First-principles data

Compound & Space group & Theory & Bulk modulus [GPa] & experiment \\
\hline
HgInAsSe & R3m & DFT-r2SCAN & 53 & - \\
hexagonal Ga3Ti3C5 & P63/mmc & DFT-r2SCAN & 198 & - \\
orthorhombic InZnPd & Cmcm & DFT-r2SCAN & 106 & - \\
rhombohedral AlCu2Ca & R-3m & DFT-r2SCAN & 79 & - \\
cubic Ta3TiC4 & Pm-3m & DFT-r2SCAN & 323 & - \\
Sr7Cu16TiO24 & Cm & DFT-r2SCAN & 104 & - \\
trigonal Sn9Pd13 & P3121 & DFT-r2SCAN & 132 & - \\
monoclinic Bi3La2Sr6Sb3 & C2 & DFT-r2SCAN & 37 & - \\
orthorhombic NiPr3 & Pnma & DFT-r2SCAN & 41 & - \\
monoclinic K3NpO6 & P21/c & DFT-r2SCAN & 41 & - \\
Mn13Ge2 & P-3m1 & DFT-r2SCAN & 83 & - \\
tetragonal Ga16Pt3Nd4 & P4/mmm & DFT-r2SCAN & 93 & - \\
tetragonal Hf16MnBa15O48 & I4mm & DFT-PBEsol & 161 & - \\
stannite CuZn2InS4 & I-42m & r2SCAN+rVV10 & 79 & - \\
trigonal Gd2PI2 & P-3m1 & r2SCAN+rVV10 & 31 & - \\
tetragonal magnesium boronitride & P4/mmm & DFT-r2SCAN & 124 & - \\
tetragonal Pd7W & I4/mmm & DFT-r2SCAN & 205 & - \\
monoclinic SnCdAg2Te3S & Cm & r2SCAN+rVV10 & 46 & - \\
tetragonal Ni7TaP2 & I4/mmm & DFT-r2SCAN & 215 & - \\
monoclinic Ag3PdLi & C2/c & r2SCAN+rVV10 & 101 & - \\
monoclinic magnesium dimolybdate & P21/c & r2SCAN+U & 33 & - \\
tetragonal CuRuSc2 & P4/mmm & r2SCAN+rVV10 & 119 & - \\
CdGa7Al8Sb16 & P1 & DFT-PBEsol & 52 & - \\
orthorhombic InRhLu & Pnma & DFT-r2SCAN & 113 & - \\
orthorhombic In2MgAc & Pnma & DFT-r2SCAN & 49 & - \\
CuNiCoS4 & Imma & r2SCAN+rVV10 & 123 & - \\
tetragonal CoSrLi2O4 & I-42m & DFT-r2SCAN & 89 & - \\
Ca3Pd3Hg & Cmcm & DFT-r2SCAN & 61 & - \\
orthorhombic FeTaP & Pnma & r2SCAN+rVV10 & 291 & - \\
SrCa3O4 & Cmmm & DFT-r2SCAN & 110 & - \\
Ti3CrAl2 & Cmmm & DFT-r2SCAN & 139 & - \\
monoclinic aluminum orthophosphate & P21 & DFT (LDA) & 14 & AlPO4 (berlinite, P3121): bulk modulus 36 GPa (single crystal, isothermal, K' assumed 4, diamond anvil cell XRD) \\